DFT results

zinc-blende boron phosphide (F$\bar{4}$3m, #216), Rh$_\text{B}$ center by HSE06 => nearest-neighbour Rh–P distance, charge state 0 2.13 Å, Rh displacement from the ideal lattice site, charge state 0 0.32 Å, nearest-neighbour Rh–P distance, charge state -1 2.15 Å, Rh displacement from the ideal lattice site, charge state -1 0.30 Å